DFT results

At the GGA-PBEsol level, Co4CuAgSn8 (space group C2/m) shows a density of states N(E) averaged over approximately E$_{F}$ ± 0.4 eV of 0.606 states/eV per atom and an alloy formation enthalpy from the R$\bar{3}$m parent compounds Co$_{2}$CuSn$_{4}$ and Co$_{2}$AgSn$_{4}$ of 6.841 meV/atom. According to r²SCAN, the point defect Mn$_\text{Ru}$ in tetragonal Ta$_{5}$Ru (space group P4/mmm, tetragonal) (sublattice concentration 1/4) has a density of states N(E) averaged over approximately E$_{F}$ ± 0.4 eV of 0.740 states/eV per atom.